We ran DFT-r2SCAN on IrO4Si [#51] and found that its ρ is 6.69 g cm⁻³, its E_hull (compound itself excluded from the hull) is 302 meV atom⁻¹, its cohesive energy (E_coh) is 5.54 eV/atom and its total density of states (TDOS) at E_F is 0.30 per eV per atom.
When InNb2SnV4 [#38] is calculated with DFT-r2SCAN, the ρ is 7.67 g cm⁻³, the E_hull (compound itself excluded from the hull) is 12 meV atom⁻¹, the cohesive energy (E_coh) is 4.80 eV/atom and the total density of states (TDOS) at E_F is 0.76 per eV per atom.
When lithium iron nitride (Li3FeN2) [#72] is calculated with DFT-r2SCAN, the ρ is 3.35 g cm⁻³ and the cohesive energy (E_coh) is 3.58 eV/atom.
When titanium tetrafluoride (TiF4) [#14] is calculated with r2SCAN+rVV10, the ρ is 3.32 g cm⁻³ and the cohesive energy (E_coh) is 5.34 eV/atom. In the lab, TiF4 (Pnma) shows a density of 2.8 g/cm³ (298 K) and a cohesive energy of 5.06 eV per atom (heats of formation).
When TiCu3Si3 [P6/mmm] is calculated with DFT-r2SCAN, the ρ is 5.17 g cm⁻³, the E_hull (compound itself excluded from the hull) is 187 meV atom⁻¹, the cohesive energy (E_coh) is 4.43 eV/atom and the total density of states (TDOS) at E_F is 0.40 per eV per atom.
We ran r2SCAN+rVV10 on Sc2SbTe3 [P-3m1] and found that its ρ is 5.41 g cm⁻³, its E_hull (compound itself excluded from the hull) is 56 meV atom⁻¹, its cohesive energy (E_coh) is 4.27 eV/atom and its total density of states (TDOS) at E_F is 0.13 per eV per atom.
We ran r2SCAN+rVV10 on tellurium monoxide (TeO) [#1] and found that its ρ is 5.60 g cm⁻³, its E_hull (compound itself excluded from the hull) is 30 meV atom⁻¹ and its cohesive energy (E_coh) is 3.49 eV/atom. As measured, TeO (amorphous) has a density of 5.68 g/cm³.
When BaSe5Ti2 [#11] is calculated with DFT-r2SCAN, the ρ is 5.11 g cm⁻³, the E_hull (compound itself excluded from the hull) is 17 meV atom⁻¹, the cohesive energy (E_coh) is 4.58 eV/atom and the total density of states (TDOS) at E_F is 0.21 per eV per atom.
We ran DFT-r2SCAN on C6Ti [#191] and found that its ρ is 3.31 g cm⁻³, its E_hull (compound itself excluded from the hull) is 389 meV atom⁻¹, its cohesive energy (E_coh) is 7.09 eV/atom and its total density of states (TDOS) at E_F is 0.15 per eV per atom.
We ran DFT-r2SCAN on GaN3Y2 [#62] and found that its ρ is 6.18 g cm⁻³ and its cohesive energy (E_coh) is 5.62 eV/atom.
When sodium antimonate (NaSbO3) [#46] (no spin) is calculated with DFT-r2SCAN, the ρ is 3.69 g cm⁻³ and the cohesive energy (E_coh) is 3.86 eV/atom. In experiments on NaSbO3 (R-3), the density is 4.8 g/cm³ (powder, commercial grade, about 95% pure).
We ran DFT-r2SCAN on LuMgO6SnY [#4] and found that its ρ is 7.09 g cm⁻³, its E_hull (compound itself excluded from the hull) is 41 meV atom⁻¹ and its cohesive energy (E_coh) is 6.13 eV/atom.
When B2Ga3Nb [#2] is calculated with DFT-r2SCAN, the ρ is 6.24 g cm⁻³, the E_hull (compound itself excluded from the hull) is 52 meV atom⁻¹, the cohesive energy (E_coh) is 4.88 eV/atom and the total density of states (TDOS) at E_F is 0.20 per eV per atom.
When Al2FeGa [#136] is calculated with DFT-r2SCAN, the ρ is 4.86 g cm⁻³ and the cohesive energy (E_coh) is 3.87 eV/atom.
When Ag5In2La [#12] is calculated with DFT-r2SCAN, the ρ is 8.84 g cm⁻³, the E_hull (compound itself excluded from the hull) is 19 meV atom⁻¹, the cohesive energy (E_coh) is 3.12 eV/atom and the total density of states (TDOS) at E_F is 0.44 per eV per atom.
We ran r2SCAN+rVV10 on Bi2NiS6Si [#14] and found that its ρ is 4.90 g cm⁻³, its E_hull (compound itself excluded from the hull) is 132 meV atom⁻¹ and its cohesive energy (E_coh) is 3.76 eV/atom.
When Al2FePd [#225] (no spin) is calculated with r2SCAN+rVV10, the ρ is 7.10 g cm⁻³, the cohesive energy (E_coh) is 4.68 eV/atom and the total density of states (TDOS) at E_F is 0.547 per eV per atom.
When Co4Cu3O7 [#156] is calculated with r2SCAN+U, the ρ is 6.32 g cm⁻³ and the E_hull (compound itself excluded from the hull) is 36 meV atom⁻¹.
When AuSbTe3 [#194] is calculated with r2SCAN+rVV10, the ρ is 7.49 g cm⁻³, the E_hull (compound itself excluded from the hull) is 227 meV atom⁻¹, the cohesive energy (E_coh) is 2.70 eV/atom and the total density of states (TDOS) at E_F is 0.67 per eV per atom.
We ran DFT-r2SCAN on SrCa2Fe2O5Cl2 [I4/mmm] and found that its ρ is 4.10 g cm⁻³, its E_hull (compound itself excluded from the hull) is -2 meV atom⁻¹ and its cohesive energy (E_coh) is 5.21 eV/atom.
When Li7Mn9O32Rh7 [#160] is calculated with r2SCAN+U, the ρ is 5.17 g cm⁻³ and the E_hull (compound itself excluded from the hull) is 10 meV atom⁻¹.
We ran DFT-r2SCAN on Ge3W7 [#129] (no spin) and found that its ρ is 16.16 g cm⁻³, its cohesive energy (E_coh) is 6.67 eV/atom and its total density of states (TDOS) at E_F is 0.312 per eV per atom.
When Os2Si [#63] is calculated with DFT-r2SCAN, the ρ is 16.90 g cm⁻³, the cohesive energy (E_coh) is 7.12 eV/atom and the total density of states (TDOS) at E_F is 0.517 per eV per atom.
We ran r2SCAN+rVV10 on vanadium pentoxide (V2O5) [#62] and found that its ρ is 3.49 g cm⁻³ and its cohesive energy (E_coh) is 5.91 eV/atom. When V2O5 (Pmmn) is measured, the density is 3.36 g/cm³ (293 K). When V2O5 (orthorhombic, Pmmn) is measured, the cohesive energy is 3802 kJ/mol (atomization energy at 0 K).
When As2Au2BaSr [#58] is calculated with DFT-r2SCAN, the ρ is 8.11 g cm⁻³, the E_hull (compound itself excluded from the hull) is 10 meV atom⁻¹, the cohesive energy (E_coh) is 3.80 eV/atom and the total density of states (TDOS) at E_F is 0.03 per eV per atom.
When Fe4Ge4Tm3 [#71] is calculated with DFT-r2SCAN, the ρ is 9.02 g cm⁻³, the E_hull (compound itself excluded from the hull) is 26 meV atom⁻¹ and the total density of states (TDOS) at E_F is 0.55 per eV per atom.
We ran DFT-r2SCAN on CaF2OPt [#25] and found that its ρ is 7.19 g cm⁻³ and its total density of states (TDOS) at E_F is 0.07 per eV per atom.
We ran DFT-r2SCAN on Cu3O6Sc [#15] and found that its ρ is 5.28 g cm⁻³ and its cohesive energy (E_coh) is 4.63 eV/atom.
We ran r2SCAN+rVV10 on Ni2N3O3F7 [Cm] and found that its ρ is 3.39 g cm⁻³, its E_hull (compound itself excluded from the hull) is 28 meV atom⁻¹ and its cohesive energy (E_coh) is 3.81 eV/atom.
When Tl2YOsO7 [Cmmm] is calculated with DFT-r2SCAN, the ρ is 9.19 g cm⁻³, the E_hull (compound itself excluded from the hull) is 21 meV atom⁻¹ and the cohesive energy (E_coh) is 4.93 eV/atom.
We ran DFT-r2SCAN on GaLi2Mn2Te5 [#5] and found that its ρ is 4.52 g cm⁻³, its E_hull (compound itself excluded from the hull) is 69 meV atom⁻¹, its cohesive energy (E_coh) is 3.03 eV/atom and its total density of states (TDOS) at E_F is 0.35 per eV per atom.
When Cr3Ni3Pd [#63] (no spin) is calculated with DFT-r2SCAN, the ρ is 9.14 g cm⁻³, the cohesive energy (E_coh) is 3.83 eV/atom and the total density of states (TDOS) at E_F is 1.229 per eV per atom.